the reaction cyclo[C(CHC)CH(O)CHCHCH]* → cyclo[C(CHC)CH(O)CHCCH]* + H* on Rh(100)
functional: RPBE//rev-vdW-DF2
remark: not checked against measurements
reaction energy relative to isolated adsorbed species, without coadsorbate interactions: 0.68 eV

substrate-free ZrO2 film 6 cation layers thick, cut parallel to the (101) plane of the tetragonal P42/nmc crystal, Miller indices based on a 3.6 × 3.6 × 5.2 Å unit cell, unpassivated, 2 Sc_Zr + 1 V_O per 45 Å² cell, Sc in the first subsurface cation layer
functional: LDA on r²SCAN+rVV10 geometries
remark: not checked against measurements; the doped film is only metastable
energy of solution of Sc from cubic bixbyite Sc2O3, releasing monoclinic ZrO2: 0.092 eV per Sc
doping-induced change in the vacuum level difference (dopant-side surface minus opposite surface): -0.85 eV

monoclinic HfO2, osmium at the hafnium position, charge -1, spin 1/2, about C1 symmetry, nucleus: O with 3 Hf at 2.13 to 2.24 Å and 1 Os at 2.21 Å, 2.21 Å from the atom with the most spin
functional: r²SCAN on HSE06 geometries
C_Q(¹⁷O): -2.34 MHz
site spin magnetisation (Voronoi-cell integration): 0.016 electrons

2H-AlN, complex formed by oxygen at the nitrogen position and scandium at the aluminum position, charge 0, spin 1/2, about C1 symmetry, nucleus: Al with 3 N at 1.89 to 1.92 Å and 1 O at 1.96 Å, 2.94 Å from the atom with the most spin
functional: PBEsol on HSE06 geometries
remark: the isotropic part lacks core polarization
a_iso(²⁷Al): 122 MHz
b(²⁷Al) = (A_∥ − A_iso)/2: 13.2 MHz

elementary step (CH3)3CNH2* → CH3C(CH2)(CH3)NH2* + H* on C6H6-covered Mo(110) with 1.7 preadsorbed C6H6 per nm², cell cross-section 1.75 nm^2
functional: rev-vdW-DF2
length of the breaking C-H bond in the transition state: 1.51 Å
magnitude of the imaginary frequency at the transition state in the rigid-slab approximation: 1112 1/cm
total net Bader charge of the adsorbed species in the TS geometry: -0.38 e
E_ZPE(TS) − E_ZPE(IS): -0.17 eV

β-Si3N4, iridium at the silicon position, charge 0, spin 1/2, about Cs symmetry, nucleus: Si with 4 N at 1.71 to 1.76 Å, 2.97 Å from the atom with the most spin, mean of 2 alike
functional: r²SCAN on HSE06 geometries
remark: the isotropic part lacks core polarization
²⁹Si a_iso: -15.2 MHz
anisotropic ²⁹Si hyperfine constant b (A∥ = a + 2b): -1.10 MHz

amorphous gallium-zinc oxide (2:1 Ga:Zn), O atom (bonded to 2 Ga and 1 Zn; 3.13 Å from the defect) at interstitial H (charge -1; as a hydroxyl; nearest metals Ga at 2.4 Å, Zn at 2.5 Å, Zn at 3.1 Å, Ga at 3.1 Å and Zn at 3.2 Å)
functional: DFT (r2SCAN)
remark: not checked against measurements; a learned potential made the glass; it may ionize in a larger cell; metals trap two of the electrons; without the cell's charged background, about 0.2 eV higher per unit of positive charge; with the core hole its sign may differ
O 1s binding energy shift in the initial-state approximation, relative to the O mean in the pristine film: -0.16 eV
O 1s binding energy shift in the initial-state approximation, relative to the same atom without the defect: 0.28 eV

amorphous indium-zinc oxide (2:1 In:Zn), O atom (neighbours In at 2.03 Å (which has 6 O), In at 2.07 Å (6 O), In at 2.13 Å (6 O)), quenched, defect-free, sample ID 1, 1 eV broadening applied, energy calibrant: measured ZnO peak
functional: r²SCAN with half a core hole
remark: such values missed their lab check; a learned potential made the glass
O K-edge absorption threshold (taken at a cross-section of 0.25 Mb): 531.04 eV
center of gravity of the O K-edge absorption from 528 to 548 eV: 538.78 eV
oxygen K-edge absorption peak energy (1st of 4 peaks): 533.4 eV
O K-edge absorption peak energy (2nd of 4 peaks): 536.7 eV
position of the 3rd of 4 oxygen K-edge X-ray absorption peaks: 538.5 eV
energy position of peak 4 of 4 in the O K-edge X-ray absorption near-edge structure: 541.5 eV

amorphous In-Ga oxide (In:Ga = 3:1), O atom (bonded to 3 In; 3.67 Å from the defect) at an O vacancy (charge +2; the missing O was bonded to 3 In and 1 Ga; nearest metals Ga at 2.0 Å, In at 2.3 Å, In at 2.7 Å, In at 2.8 Å and In at 3.1 Å)
functional: DFT (r2SCAN)
remark: not checked against measurements; a learned potential made the glass; without the cell's charged background, about 0.2 eV higher per unit of positive charge; with the core hole its sign may differ
O 1s binding energy shift in the initial-state approximation, relative to the O mean in the pristine film: 0.11 eV
O 1s binding energy shift in the initial-state approximation, relative to the same atom without the defect: 0.03 eV

H2O attack on the Si–Si bond of the silicon model cluster SiH3–SiH3 in aqueous solution, 1 M etchant, no further explicit water, direct path not via an adduct
functional: LC-ωPBE-D3(BJ)/SMD//B3LYP-D4
remark: this method missed its lab check
TS ΔG relative to infinitely separated reactants, Si-O bond formation, Si-Si bond cleavage and H transfer, 25 °C: 191.1 kJ mol⁻¹
product-complex free energy at 25 °C, referenced to the free reactants: -46.0 kJ mol⁻¹

the reaction C6H6* → cyclo[CCHCHCHCHCH]* + H* on Ru/Si-terminated CsCl-type RuSi(110) precovered with 14.4 Si per nm², 0.97 nm² cell
functional: harmonic transition-state theory on optB88-vdW//rev-vdW-DF2
remark: the same calculation in rev-vdW-DF2 missed its lab check on clean surfaces' barriers
log10 k_fwd (s⁻¹) at 200 °C: -1.6
log10 k_fwd (s⁻¹) at 300 °C: 0.8
log10 k_fwd (s⁻¹) at 400 °C: 2.5
log10 of the reactive sticking coefficient at 300 °C: -9.2

gas-phase silylation Cu(dmap)2 + SiH2Cl2 → Cu(SiHCl2)(dmap) + Hdmap, Hdmap: 1-dimethylamino-2-propanol, dmap: 1-dimethylamino-2-propoxide
functional: PW6B95-D3(BJ)//ωB97X-D3(BJ)
remark: not checked against measurements
ΔH of reaction at 298 K: 81.1 kJ mol⁻¹

(101) face of alpha-cristobalite SiO2 carrying 4.9 hydroxyls per square nanometre as single silanols, Al atom (bonded to 3 C, and to O of the surface) of intact adsorbed Al(tBu)3, at a coverage of 0.61/nm²
functional: r²SCAN ΔSCF on r²SCAN+rVV10 geometries
remark: not checked against measurements
core-level Al 2p3/2 binding-energy shift (relative to Al bonded to 3 C in gaseous Al(tBu)3): -1.07 eV
initial-state part of the Al 2p3/2 shift (relative to Al bonded to 3 C in gaseous Al(tBu)3): -0.47 eV
final-state (screening) part of the Al 2p3/2 shift (relative to Al bonded to 3 C in gaseous Al(tBu)3): -0.60 eV

amorphous indium-gallium oxide (1:2 In:Ga), Ga atom (bonded to 4 O; to 5 O without the defect; 2.23 Å from the defect) at an O vacancy holding one H (charge -1; as H on metal; the missing O was bonded to 1 In and 3 Ga; nearest metals Ga at 1.7 Å, Ga at 1.9 Å, Ga at 2.2 Å, In at 2.5 Å and Ga at 3.4 Å)
functional: DFT (r2SCAN)
remark: such values missed their lab check; a learned potential made the glass; it may ionize in a larger cell; metals trap two of the electrons, and in HSE06 such forms are almost never as stable as charge +1
C_Q(⁷¹Ga): 20.4 MHz
electric field gradient asymmetry parameter: 0.79

In-Ga-Zn oxide (amorphous, 3:1:1 metal atomic ratio), Zn atom (bonded to 4 O; 3.97 Å from the defect) at interstitial H (charge -1; as H on metal; nearest metals In at 1.7 Å, Ga at 2.4 Å, Ga at 2.9 Å, In at 2.9 Å and In at 3.2 Å)
functional: HSE06 on r²SCAN geometries
remark: such values missed their lab check; a learned potential made the glass; usually not the lowest form at this charge; the sign means little, as η is near 1
⁶⁷Zn quadrupole coupling constant (C_Q): 15.5 MHz

β-Ga2O3, complex formed by carbon at the oxygen position and germanium at the gallium position, charge 0, spin 1/2, on the Ga site with 4 O at a mean 1.84 Å and the O site with 3 Ga at a mean 1.87 Å, about C1 symmetry, nucleus: O with 1 Ge at 1.79 Å and 2 Ga at 1.98 to 2.03 Å, 2.97 Å from the atom with the most spin
functional: r²SCAN on HSE06 geometries
remark: in a test radical the isotropic part was over 25% off the all-electron value
isotropic part of the ¹⁷O hyperfine tensor: -8.49 MHz
A_dip(¹⁷O) (A∥ = A_iso + 2A_dip): -3.50 MHz

gas-phase reaction Rh(Me-amd)(CO)2 + HF → RhH(Me-amd)F(CO)2, Me-amd: N,N'-dimethylacetamidinate
functional: r²SCAN-D4//ωB97X-D3(BJ)
remark: the same calculation in ωB97M-V missed its lab check on transition metals' reaction enthalpies; a species has a lower, rearranged form
ΔH of reaction at 298 K: 28.8 kJ mol⁻¹

single Ge adatom on clean InP(110)
functional: HSE06+D3(BJ)//r²SCAN+rVV10
remark: not checked against measurements
E_ad, free-atom reference (negative for exothermic adsorption): -2.592 eV

heavily mercury-doped GaN (P63mc, 6.25% of the gallium replaced, 2.7×10²¹ dopant atoms/cm³), periodic neutral impurities, r2SCAN lattice of the undoped host, spin-orbit coupling neglected
functional: TASK on r²SCAN geometries
remark: not checked against measurements; one dopant per cell can't show mixed charge states
host-band free-carrier count per dopant: 0.00

In-Ga-Zn oxide (amorphous, 2:1:3 metal atomic ratio), O atom (bonded to 1 In, 1 Ga and 2 Zn; 3.02 Å from the defect) at an O vacancy holding one H (charge -1; as H on metal; the missing O was bonded to 1 In and 3 Zn; nearest metals Zn at 2.0 Å, Zn at 2.2 Å, In at 2.2 Å, Zn at 2.4 Å and Zn at 3.2 Å)
functional: HSE06 on r²SCAN geometries
remark: such values missed their lab check; a learned potential made the glass; it may ionize in a larger cell; metals trap two of the electrons, and in HSE06 such forms are almost never as stable as charge +1; the sign means little, as η is near 1
¹⁷O NMR quadrupolar coupling parameter C_Q: -2.06 MHz

amorphous indium-zinc oxide (1:5 In:Zn), O atom (bonded to 4 Zn at 1.92 to 2.02 Å), quenched structure 5, no defects
functional: r²SCAN with semicore states
remark: such values missed their lab check; a learned potential made the glass
¹⁷O NMR quadrupolar coupling parameter C_Q: 1.53 MHz

rutile SnO2 (P42/mnm), Sb on Sn's site next to Zn on Sn's site, charge +1, spin 1, about C1 symmetry, nucleus: O with 2 Sn at 2.14 to 2.16 Å and 1 Zn at 2.29 Å, with the most spin
functional: r²SCAN on HSE06 geometries
C_Q(¹⁷O): -12.3 MHz
site spin magnetisation (Voronoi-cell integration): 0.834 electrons

reaction Si3H8* + Cl* → SiH3SiH2SiH2* + HCl* on Si-terminated IrSi(011) (axes b < a < c) precovered with 7.6 Cl per nm², cell cross-section 1.57 nm^2
functional: rev-vdW-DF2
remark: this method missed its lab check on clean surfaces' barriers; the layer rearranges into a higher form than its reference, and a lower one may exist; it binds differently on the clean surface; the clean surface's value is doubtful
transition-state energy relative to that on the clean surface, both referenced to the gas phase: 2.44 eV

a 4-atom Nb cluster on TiN(111), with a full layer of O in the places of the next N, lowest heaped or upright form
functional: r²SCAN+rVV10
remark: an idealized termination
minimum Nb–Nb distance within the cluster: 2.59 Å
distance to the nearest surface O atom: 2.06 Å
overall charge state of the cluster from Bader charge analysis: 3.29 e
net spin magnetisation of the cluster by Hirshfeld partitioning: 1.0 μ_B
E_adh, frozen free-cluster reference (positive = bound): 8.43 eV

self-diffusion of iridium along the Σ5 (210)[001] symmetric tilt boundary in fcc iridium
functional: DFT (PBEsol)
remark: the same calculation in r2SCAN missed its lab check
iridium vacancy migration barrier in the [001] direction: 1.36 eV
iridium vacancy migration barrier in the [1-20] direction: 1.76 eV
diffusion barrier of the Ir self-interstitial along [001]: 1.17 eV
diffusion barrier of the Ir self-interstitial along [1-20]: 1.68 eV

Pca2₁ HfO2:N (3.12% anion-site substitution, 1.56% of O sites vacant for charge compensation), (111) film, -2% biaxial strain, Hf32O61N2 supercell, uniform switching with O crossing the cation planes via Pbcm
functional: r²SCAN+rVV10
mean anion shift relative to the cation sublattice: 0.677 Å
path-averaged effective charge of an anion: -2.03 e

breaking of the Si-O bond in a cluster model of SiO2, SiF3-OSi(OH)3, on reaction with H3PO4 in the aqueous phase, etchant 1 mol dm⁻³, 1 additional explicit solvent water, associative mechanism
functional: ωB97M-V/SMD//B3LYP-D4
remark: this method missed its lab check; the change with temperature is unreliable
Gibbs free energy of activation ΔG‡ at 80 °C for the greatest climb from the reactants or any previously reached minimum: 57.3 kJ mol⁻¹
log10 of the per-bond transition state theory rate in s⁻¹ at 80 °C in 1 M etchant: 4.4
Gibbs free energy of activation ΔG‡ at 160 °C for the greatest climb from the reactants or any previously reached minimum: 73.8 kJ mol⁻¹
log10 of the per-bond transition state theory rate in s⁻¹ at 160 °C in 1 M etchant: 4.1

exchange reaction Mo(CH3)2F4(g) + Al(CH3)3(g) → Mo(CH3)3F3(g) + Al(CH3)2F(g)
functional: PBE0-D3(BJ)//ωB97X-D3(BJ)
remark: not checked against measurements
ΔH of reaction at 298 K: -66.3 kJ mol⁻¹

3R-InSe, cobalt interstitial
functional: hybrid DFT (HSE06)
remark: a lower state may be missing; less sure for a partly filled d or f shell; a charge may not be stable; this method missed its lab check
double donor level (+2/+1) above E_v: 0.06 eV
double donor level (+2/+1) below E_c: 1.08 eV

bare NiAl(110), ordered monolayer of the alkyne C14H26 (R-C≡CH → RCC* + ½ H2, R = dodecyl), 4.33 molecules per nm², 1 per cell
functional: rev-vdW-DF2
remark: this kind of calculation missed its lab check; such changes were mostly too negative
ΔWF upon coating: -1.38 eV

hydroxylated anatase TiO2(001), with 4.7 terminal OH per nm², surface O atom (bonded to Ti, and to Ti of the adsorbate; 0.3 Å above the adsorbate-free surface's top heavy atom) beside the adsorbed product of the step O-Ti(OtBu)3* + H2O → O-Ti(OH)(OtBu)2* + tBuOH (earlier: Ti(OtBu)4 binds at O-H and loses OtBu as tBuOH), coverage 0.78 per nm²
functional: r²SCAN ΔSCF on r²SCAN+rVV10 geometries
remark: its lab check passed, but had no case like this; the real surface's full reconstruction is left out; the product may have lower forms
O 1s BE (vs. E_vac of the adsorbate-free surface, one-point calibration to experiment): 535.37 eV
O 1s BE shift from the substrate signal: -0.28 eV
initial-state contribution to the O 1s core-level shift relative to the substrate peak: -0.49 eV
O 1s XPS shift due to final-state effects, measured from the substrate's own peak: 0.21 eV

reaction Ru(CH2CHCHCH2)(PhEt)* → Ru(CH2CHCHCH2)* + PhEt* on Ru(10-15) precovered with 11.8 H per nm², 1.69 nm² cell, PhEt: ethylbenzene
functional: harmonic transition-state theory on rev-vdW-DF2
remark: this method missed its lab check on clean surfaces' barriers; may be too fast, as any rise to the separated fragments isn't counted
log10 of the reactive sticking probability at 300 °C, assuming no blocking by the layer: 0.0